Calculated properties

| compound | system | method | remark | transition level above valence band of amorphous In3GaZn2O8 (0/-1) [eV] | transition level below conduction band of amorphous In3GaZn2O8 (0/-1) [eV] | transition level above valence band of amorphous Al2O3 (0/-1) [eV] | transition level below conduction band of amorphous Al2O3 (0/-1) [eV] |
|---|---|---|---|---|---|---|---|
| Zn on Al's site near the interface of amorphous Al2O3 on amorphous In3GaZn2O8 | 1.2 Å into the amorphous Al2O3 from interface 2, at a site bonded to 4 O | DFT-HSE06 | one site in one model; a metastable level; this method missed its lab check | 0.67 | 1.59 | 1.12 | 4.31 |